Within HSE06, MgAgSc2 [Cmcm] is found to have an electronic DOS in a window of about ±0.4 eV centered on the Fermi energy of 0.587 states/eV per atom. NiCoPt4 [P4/mmm] (m/n superlattice, m = 1, n = 1) was studied in LDA, where its electronic DOS in a window of about ±0.4 eV centered on the Fermi energy equals 1.329 states/eV per atom, its electron spin polarization in an energy window around E_F equals -26.37 %, its modulus of rigidity (Hill average) equals 108.1 GPa, its VRH Young's modulus equals 287.3 GPa, its largest local spin magnetic moment μ_spin equals 1.878 Bohr magnetons and its m_L (most magnetic element) equals 0.044 Bohr magnetons. Within TM, KCs5SbAs [P-6m2] (m/n superlattice, m = 1, n = 1) is found to have an electronic DOS in a window of about ±0.4 eV centered on the Fermi energy of 0.626 states/eV per atom. HfRhPdAg [Pmmm] was studied in PBEsol, where its electronic DOS in a window of about ±0.4 eV centered on the Fermi energy equals 0.297 states/eV per atom and its max. Γ phonon freq. (computed cell) equals 218.6 cm-1. Within TM, HgAg2Li2Hf [Cm] is found to have an electronic DOS in a window of about ±0.4 eV centered on the Fermi energy of 0.466 states/eV per atom. Pd2Pt2NiCu3 [P4/mmm] (2 + 2 superlattice) was studied in HSE06, where its electronic DOS in a window of about ±0.4 eV centered on the Fermi energy equals 0.377 states/eV per atom, its electron spin polarization in an energy window around E_F equals -17.65 % and its largest local spin magnetic moment μ_spin equals 1.347 Bohr magnetons. Within LAK, Sn2NiCdN4 [I-4] (m/n superlattice, m = 1, n = 1) is found to have an electronic DOS in a window of about ±0.4 eV centered on the Fermi energy of 0.285 states/eV per atom, an electron spin polarization in an energy window around E_F of -96.06 % and a largest local spin magnetic moment μ_spin of 1.560 Bohr magnetons. Ir2TiHf [Pmma] (m/n superlattice, m = 4, n = 4) was studied in PBEsol, where its electronic DOS in a window of about ±0.4 eV centered on the Fermi energy equals 0.813 states/eV per atom. GaAlNi2Pd2Pt2 [Pmmm] (m/n superlattice, m = 1, n = 1) was studied in r²SCAN, where its electronic DOS in a window of about ±0.4 eV centered on the Fermi energy equals 0.605 states/eV per atom, its electron spin polarization in an energy window around E_F equals -52.61 % and its largest local spin magnetic moment μ_spin equals 0.670 Bohr magnetons. Y2NiRh [Pmmn] (2 + 2 superlattice) was studied in PBEsol, where its electronic DOS in a window of about ±0.4 eV centered on the Fermi energy equals 0.507 states/eV per atom, its modulus of rigidity (Hill average) equals 31.03 GPa, its VRH Young's modulus equals 83.53 GPa, its ν_H equals 0.346, its aggregate compressional wave velocity V_P equals 4.429 km/s and its polycrystalline shear wave velocity equals 2.150 km/s. Within PBEsol, Sc2GeTe [R-3m] is found to have an electronic DOS in a window of about ±0.4 eV centered on the Fermi energy of 0.252 states/eV per atom. Ni2BC [Amm2] (m/n superlattice, m = 1, n = 1) was studied in LDA, where its electronic DOS in a window of about ±0.4 eV centered on the Fermi energy equals 0.470 states/eV per atom.